{"formula": "cubic Si", "sg": "Fd-3m", "case": "(100) cleavage through a layer of substitutional P on Si sites, 1.69 P per nm² or 1 per 4 primitive cells of the plane, neutral cell, cut between atomic planes 1.36 Å apart", "xc": "r2SCAN meta-GGA", "decohesion stress at 0.25 Å opening without atomic relaxation [GPa]": 18.9, "decohesion stress at 0.45 Å opening without atomic relaxation [GPa]": 28.7, "decohesion stress at 0.65 Å opening without atomic relaxation [GPa]": 31.9, "decohesion stress at 0.9 Å opening without atomic relaxation [GPa]": 27.6, "decohesion stress at 1.4 Å opening without atomic relaxation [GPa]": 15.6, "decohesion stress at 2.2 Å opening without atomic relaxation [GPa]": 5.70}
{"formula": "Ru", "sg": "P63/mmc", "case": "cleavage on the (01-12) plane, cut between atomic planes 0.53 Å apart", "xc": "r2SCAN meta-GGA", "decohesion stress at 1.05 Å opening without atomic relaxation [GPa]": 34.0, "decohesion stress at 1.4 Å opening without atomic relaxation [GPa]": 25.5, "decohesion stress at 1.9 Å opening without atomic relaxation [GPa]": 15.6, "decohesion stress at 2.6 Å opening without atomic relaxation [GPa]": 7.07, "decohesion stress at 3.6 Å opening without atomic relaxation [GPa]": 2.16}
{"formula": "hexagonal Co", "sg": "P63/mmc", "case": "(0001) cleavage through a layer of substitutional Se on Co sites, 4.78 Se per nm² or 1 per 4 primitive cells of the plane, neutral cell, cut between atomic planes 1.98 Å apart", "xc": "GGA-PBEsol", "decohesion stress at 0.25 Å opening without atomic relaxation [GPa]": 22.2, "decohesion stress at 0.45 Å opening without atomic relaxation [GPa]": 26.8, "decohesion stress at 0.51 Å opening without atomic relaxation [GPa]": 27.2, "decohesion stress at 0.65 Å opening without atomic relaxation [GPa]": 26.2, "decohesion stress at 0.9 Å opening without atomic relaxation [GPa]": 22.0, "decohesion stress at 1.4 Å opening without atomic relaxation [GPa]": 12.9}
{"formula": "Al", "sg": "Fm-3m", "case": "cleavage through a sheet of P on Al sites in the (111) plane, 3.63 P per nm² or 1 per 4 primitive cells of the plane, neutral cell, cut between atomic planes 2.30 Å apart", "xc": "r2SCAN meta-GGA", "decohesion stress at 0.25 Å opening without atomic relaxation [GPa]": 9.36, "decohesion stress at 0.45 Å opening without atomic relaxation [GPa]": 11.7, "decohesion stress at 0.5 Å opening without atomic relaxation [GPa]": 11.7, "decohesion stress at 0.65 Å opening without atomic relaxation [GPa]": 11.2, "decohesion stress at 0.9 Å opening without atomic relaxation [GPa]": 9.10, "decohesion stress at 1.4 Å opening without atomic relaxation [GPa]": 5.48}